Simulation summary

crystal  symmetry  case  method  remark  result
CHF3 adsorbed on GaN(0001), with NH2 on three in four of the top Ga atoms and NH3 on the rest  -  coverage 0.95 per nm², intact  r2SCAN+rVV10  the slab has an unscreened polarization field  deformation energy of the surface 0.02 eV; deformation energy of the adsorbate 0.00 eV; interaction energy of the deformed adsorbate and surface -0.28 eV; nonlocal dispersion term of the adsorption energy -0.13 eV; zero-point energy change on adsorption 0.01 eV; highest harmonic wavenumber of the adsorbate 3101 cm-1
aqueous [Mg(C3H2O4)(OH)(H2O)3]⁻  -  octahedral, singlet, ligand bound by 2 carboxyl O; ligand, in any protonation state: malonate  B3LYP-D4/C-PCM with 12 explicit outer waters  -  mean bond length from Mg to the ligand's carboxyl O 2.083 Å; mean bond length from Mg to hydroxide 2.024 Å; mean bond length from Mg to water 2.140 Å; number of hydrogen bonds donated to the outer waters 7; number of hydrogen bonds accepted from the outer waters 9
freestanding Hf0.5Zr0.5O2 membrane with (-111) faces and 6 cation layers, derived from the monoclinic P21/c polymorph  -  Hf and Zr in alternate planes, with 2 H2O taken up on each face, doped with 1 Sr for Hf and 1 O vacancy per 44 Å² cell, dopants in the second cation layer at the face with the higher vacuum level before doping  r2SCAN+rVV10  not checked against measurements  solution energy (taking up rock-salt SrO and giving off monoclinic HfO2) 1.470 eV per Sr
amorphous phase of In-Ga-Zn-O with 2:3:1 cation stoichiometry  -  O atom (neighbours Ga at 1.87 Å (which has 4 O), Zn at 1.89 Å (4 O), In at 2.15 Å (6 O), In at 2.20 Å (6 O); 3.97 Å from the defect) at an O vacancy (charge 0; the missing O was bonded to 1 In and 2 Ga; nearest metals In at 1.3 Å, Ga at 1.8 Å, Ga at 2.4 Å, In at 3.3 Å and Zn at 3.5 Å), 1 eV line broadening, absolute energy scale set by the measured peak of ZnO  r2SCAN with a full core hole  such values missed their lab check; a learned potential made the glass  onset of the O K-edge absorption (where the cross-section reaches 0.25 Mb) 532.79 eV; centroid of the O K-edge absorption (over 528 to 548 eV) 538.96 eV; peak energy of the O K-edge absorption (1st of 3 peaks) 534.8 eV; peak energy of the O K-edge absorption (2nd of 3 peaks) 536.5 eV; peak energy of the O K-edge absorption (3rd of 3 peaks) 539.6 eV
CH3N(CH3)CH2CH adsorbed on Co/Si-terminated CoSi2(110)  -  -  RPBE//rev-vdW-DF2  the same calculation in rev-vdW-DF2 missed its lab check  formation energy (against CH4(g), NH3(g) and H2(g)) 4.53 eV
amorphous phase of In-Ga-Zn-O with 3:2:1 cation stoichiometry  -  O atom (neighbours Ga at 1.88 Å (which has 4 O), Zn at 1.95 Å (4 O), In at 2.24 Å (5 O); 3.81 Å from the defect) at an O vacancy holding one H (charge -1; as H on metal; the missing O was bonded to 4 In; nearest metals In at 1.9 Å, In at 2.1 Å, In at 2.4 Å, In at 2.9 Å and Ga at 3.5 Å)  HSE06 ΔSCF on r2SCAN geometries  not checked against measurements; a learned potential made the glass; it may ionize in a larger cell; metals trap two of the electrons, and in HSE06 such forms are almost never as stable as charge +1; without the cell's charged background, about 0.2 eV higher per unit of positive charge  core-level O 1s binding-energy shift (relative to its element's mean in the defect-free film) -0.72 eV
lanthanum and tantalum co-doped Hf0.5Zr0.5O2, antipolar orthorhombic phase (Pbca), at 6.25% and 6.25% of cation sites, respectively  -  Hf14Zr14La2Ta2O64 SQS supercell, one configuration, matched to the polar phase's (001) plane at +2% biaxial strain, own lowest-energy orientation  DFT (PBEsol)  not checked against measurements  energy relative to the polar Pca21 film -15.0 meV per formula unit
interstitial H near the monoclinic HfO2(001)/amorphous SiO2 interface  -  depth of 0.2 Å in amorphous SiO2 from interface 2, 1 O neighbor(s) in charge state +2, 1 Hf and 1 Si neighbor(s) in charge state -1  HSE06 hybrid DFT  one site in one model; this method missed its lab check  isotropic O-17 hyperfine coupling of the atom with the most spin (charge state +2) -36.9 MHz
inward diffusion of O at the Si/Ti-terminated Ti5Si3(0001) surface  -  the most weakly bound atom of an adsorbed layer of 10.4 O atoms/nm² (5 per cell), with the others left on the surface, from its most stable site up to 2.15 Å deep to that 2.15 to 4.3 Å deep  rev-vdW-DF2  not checked against measurements  overall barrier (without zero-point energy) 2.27 eV; zero-point correction to the barrier -0.01 eV; rate prefactor (300 °C) 6.2e+12 s⁻¹
tetragonal Al3Hf  I4/mmm  isolated [100] nanowire with a diameter of 0.47 nm, made, D0_22, 4-atom repeat unit (Al3Hf)  r2SCAN meta-GGA  magnetic here, unlike the bulk, perhaps spuriously  mean change in bond length on relaxing from the ideal cut -5.0 %; largest distance between nuclei across the wire 2.7 Å
gaseous AuH  -  name: gold monohydride  G0W0@ωB97X-D3(BJ)//ωB97X-D3(BJ)  not checked against measurements  binding energy of occupied level 1 (counted from the highest, with levels of like energy grouped) 9.8 eV; binding energy of occupied level 2 (counted from the highest, with levels of like energy grouped) 11.3 eV; binding energy of occupied level 3 (counted from the highest, with levels of like energy grouped) 11.8 eV; binding energy of occupied level 4 (counted from the highest, with levels of like energy grouped) 14.2 eV
reaction Al(CH3CH(CH2)CH3)* + H* → Al* + CH3CH(CH3)CH3* on Al/Cu-terminated θ-CuAl2(101)  -  -  harmonic transition-state theory on r2SCAN+rVV10//rev-vdW-DF2  the same calculation in rev-vdW-DF2 missed its lab check on barriers  log10 of the forward rate constant in s⁻¹ (200 °C, per site at unit coverages) -4.8; log10 of the forward rate constant in s⁻¹ (300 °C, per site at unit coverages) -1.7; log10 of the forward rate constant in s⁻¹ (400 °C, per site at unit coverages) 0.5; log10 of the backward rate constant in s⁻¹ (300 °C, per site at unit coverages) -1.5
In-Ga-O in the amorphous phase (In:Ga at. ratio 1:2)  -  O atom (bonded to 3 Ga at 1.86 to 2.00 Å), undefected host, quenched structure no. 5  r2SCAN with semicore states  such values missed their lab check; a learned potential made the glass  quadrupole coupling C_Q of ¹⁷O 4.15 MHz
amorphous In-Ga oxide (In:Ga = 2:1)  -  O atom (bonded to 2 In and 1 Ga; 3.26 Å from the defect) at an O vacancy (charge 0; the missing O was bonded to 2 In and 2 Ga; nearest metals Ga at 1.6 Å, Ga at 1.7 Å, In at 2.6 Å, In at 2.8 Å and Ga at 3.4 Å)  LAK on r2SCAN geometries  such values missed their lab check; a learned potential made the glass; includes a lasting rearrangement of the glass  quadrupole coupling C_Q of ¹⁷O 5.54 MHz
Si dangling bond back-bonded to two Si and one O near the SiO2/Si(001) interface  -  1.2 Å into the Si from interface 1, total charge 0, reaction: Si-H + NH3 → Si-NH2 + H2  HSE06 hybrid DFT  one path at one site in one model; not checked against measurements  energy of the initial state relative to the neutral passivated site alone and NH3 in the gas -0.02 eV; energy of the transition state relative to the neutral passivated site alone and NH3 in the gas 0.82 eV; energy of the final state relative to the neutral passivated site alone and NH3 in the gas -0.08 eV
amorphous phase of In-Ga-Zn-O with 1:3:6 cation stoichiometry  -  O atom (bonded to 4 Zn; 2.97 Å from the defect) at an O vacancy holding one H (charge +1; as H on metal; the missing O was bonded to 1 Ga and 2 Zn; nearest metals Zn at 1.8 Å, Ga at 1.8 Å, Ga at 2.8 Å, Zn at 2.9 Å and Zn at 3.4 Å)  LAK on r2SCAN geometries  such values missed their lab check; a learned potential made the glass; the sign means little, as η is near 1  quadrupole coupling C_Q of ¹⁷O 1.08 MHz
In-Zn-O in the amorphous phase (In:Zn at. ratio 2:1)  -  In atom (bonded to 6 O; to 5 O without the defect; 3.68 Å from the defect) at interstitial H (charge -1; as H on metal; nearest metals In at 1.9 Å, In at 1.9 Å, In at 2.5 Å, In at 3.1 Å and In at 3.4 Å)  HSE06 on r2SCAN geometries  such values missed their lab check, which had only other elements; a learned potential made the glass; the structure isn't a minimum in HSE06; usually not the lowest form at this charge; includes a lasting rearrangement of the glass; the sign means little, as η is near 1  quadrupole coupling C_Q of ¹¹⁵In -135 MHz
heavily Cd-doped 4H-SiC (P6_3mc) with 6.25% substitution on the Si sublattice (3.0×10²¹ cm⁻³)  -  periodically repeated neutral dopants, h site coordinated by 4 C, r2SCAN lattice constants of the pristine host, site symmetry 3m, no SOC  TASK on r2SCAN geometries  not checked against measurements; another form is close in energy, and other methods may prefer it; the valence band edge is ill-defined  shift on doping of the lowest level into which the valence band edge splits (majority spin) -0.247 eV; spectral weight of the lowest level into which the valence band edge splits (majority spin) 67 %; shift on doping of the second-lowest level into which the valence band edge splits (majority spin) 0.966 eV; spectral weight of the second-lowest level into which the valence band edge splits (majority spin) 21 %
α-cristobalite SiO2(101) with 4.9 single Si-OH groups per nm²  -  etch step (*O)2(*S)SiF + HF(g) + NH3(g) → (*O)(*S)SiF2 + *OH + NH3(g) (HF breaking the Si-O back bond, with NH3 as the proton's relay; S in place of one of the site's O neighbours), lateral cell area of 1.63 nm²  r2SCAN+rVV10  a proton is already shared or passed in the adsorbed state  zero-point correction to the co-adsorption energy of both molecules before reaction 0.22 eV
cubic Al8SbAs7  F-43m  Sn_Sb center, ordered alloy  DD-RSH-CAM  a lower state may be missing; this method missed its lab check  transition level above valence band (+1/0) 0.13 eV; transition level below conduction band (+1/0) 1.66 eV; transition level above valence band (0/-1) 0.83 eV; transition level below conduction band (0/-1) 0.96 eV
cubic Rh  Fm-3m  chromium replacing rhodium at the intrinsic stacking fault on the (111) plane  PBEsol on r2SCAN geometries  not checked against measurements; this method finds another magnetic state  segregation energy (on the site nearest the fault plane, negative if bound) -0.121 eV; segregation energy (on the site near the fault that is lowest in r2SCAN, but not in this method, negative if bound) -0.090 eV
ferroelectric LiNbO3  R3c  Sc_Nb center, under the most favourable growth conditions for the dopant, Δμ_Sc = -8.06 eV and Δμ_Nb = -7.72 eV relative to the elemental phases  r2SCAN with HSE06 band edges  not checked against measurements  formation energy with Fermi level at valence band top (charge +4) -0.54 eV; formation energy with Fermi level at valence band top (charge +3) 0.50 eV; formation energy with Fermi level at valence band top (charge +2) 1.12 eV; formation energy with Fermi level at valence band top (charge +1) 2.17 eV; formation energy with Fermi level at valence band top (charge -1) 5.06 eV; formation energy with Fermi level at valence band top (charge -2) 6.27 eV
Al3O3N in non-crystalline form  -  reaction Al-O + H2 → Al-H + H-O of one molecule with one Al-O bond, at one 1.76 Å bond picked as typical, with the attacked Al bonded to 2 O and 2 N, and the leaving O to 3 Al at angles of 93° and 137° to the bond, at the transition state  r2SCAN+rVV10  a learned potential made the glass; other bonds change too; the attacked bond doesn't fully break  Bader charge of the attacked Al 2.43 e; Bader charge of the leaving O -1.56 e; Bader charge of the molecule's attacking H -0.70 e; Bader charge of the transferred H 0.56 e
HfZrO4  Pc  nearest-neighbor Ga_Hf–H_i pair, polar orthorhombic phase, Hf and Zr in alternate (001) planes, charge +1, spin 1/2, about C1 symmetry, nucleus: Hf with 7 O at 2.09 to 2.29 Å, 3.49 Å from the atom with the most spin  PBEsol on HSE06 geometries  a lower, rearranged state exists  net spin on the atom (in its Voronoi cell) -0.003 electrons
reaction HF* → F* + H* on Si-terminated IrSi(011) (axes b < a < c) precovered with 10.2 F per nm²  -  simulation cell of 1.57 nm² in the surface plane  harmonic transition-state theory on rev-vdW-DF2  this method missed its lab check on clean surfaces' barriers; the surface itself rearranges; the layer rearranges into a lower form than its reference; an adsorbed state may be short-lived; the layer has a lower arrangement that the search missed; counts from the reactant's rearranged layer; the search may have missed a lower arrangement of the layer; may include a further rebuilding of the surface  log10 of the forward rate constant in s⁻¹ (200 °C) 5.2; log10 of the forward rate constant in s⁻¹ (300 °C) 6.4; log10 of the forward rate constant in s⁻¹ (400 °C) 7.2
Pca2_1 HfO2 (010) slab in vacuum (6 cation layers)  -  polar axis along c, 1 HF adsorbed on each surface per 26 Å² cell  PBEsol on r2SCAN+rVV10 geometries  not checked against measurements; the bare film is only metastable  energy change from the bare film (per HF taken up, negative if favorable) -2.312 eV
the reaction SiF2CH3* → CH3* + SiF2* on Ni/Si-terminated NiSi(010) (axes b < a < c)  -  -  rev-vdW-DF2  -  C-Si distance in the transition state (breaking bond) 2.06 Å; magnitude of the transition state's imaginary frequency (rigid slab) 155 cm-1; net Bader charge on the adsorbate in the transition state -0.17 e; zero-point correction to the forward barrier -0.04 eV
amorphous phase of In-Ga-Zn-O with 1:2:1 cation stoichiometry  -  In atom (bonded to 5 O; 3.23 Å from the defect) at an O vacancy with one H 3.3 Å away (charge -1; as H on metal; the missing O was bonded to 2 Ga and 1 Zn; the metals nearest to the vacant site are In at 1.5 Å, Ga at 1.8 Å, Zn at 2.1 Å, In at 3.2 Å and Ga at 3.3 Å)  r2SCAN meta-GGA  such values missed their lab check, which had only other elements; a learned potential made the glass; metals trap two of the electrons, and in HSE06 such forms are almost never as stable as charge +1  quadrupole coupling C_Q of ¹¹⁵In 240 MHz; field-gradient asymmetry η 0.28
a single Re adatom on Ni(100)  -  -  RPBE  the same calculation in r2SCAN+rVV10 missed its lab check on metal adatoms; the adatom is metastable, as it's lower once it enters or rearranges the surface  adsorption energy from the free atom (negative if bound) -4.393 eV
trigonal Pd2Al3  P-3m1  N at a vacancy of Pd near Pd on Al's site, replacing a single Al atom at Wyckoff position 2d  RPBE + defect scattering theory  not checked against measurements  residual resistivity in the dilute limit (averaged over directions) 34.0 μΩ cm per at.%
SiH2ClCH3 + BH3 → SiH3Cl + BH2CH3 ligand-exchange transition state in the gas phase  -  reaction path with 2S+1 = 1  ωB97X-D3(BJ)  -  magnitude of the imaginary frequency 238 cm-1; Si-B distance (additional bond between the two reactants) 2.17 Å; Si-B Mayer bond order (additional bond between the two reactants) 0.38; total Hirshfeld charge on the first reactant's atoms 0.17 e
3C-SiC  -  Au_Si center, μ_tot(q = +1) = 2 μB, μ_tot(q = 0) = 3 μB  HSE06 hybrid DFT  such barriers missed their lab check, and real ones can be far lower  classical capture barrier from the configuration-coordinate curves (electron capture at charge +1) 2.02 eV; Marcus capture barrier (electron capture at charge +1) 2.40 eV; Marcus capture barrier (hole capture at charge 0) 0.13 eV